| Formula | System | Method | Remark | Closest B-C separation at the solute atom [Å] | Closest B-Cu separation at the solute atom [Å] | Closest B-Si separation at the solute atom [Å] | net atomic charge of the B solute (Bader) [e] | Voronoi volume of the B solute [Å^3] |
|---|---|---|---|---|---|---|---|---|
| B at the coincidence heterointerface of Cu(111) on Si-terminated 3C-SiC(111) | most stable site, one solute atom per 0.72 nm², matched at 13:9 surface cells, rotated by 13.9°, SiC strained by -1.4% and -1.4% | r2SCAN | an idealized interface, with no sites tried inside the SiC | 1.62 | 2.00 | 2.06 | -0.11 | 8.3 |